AlV3O6 (space group Pm, No. 6) was studied in PBEsol, where its heat of formation equals -2.42 eV atom⁻¹.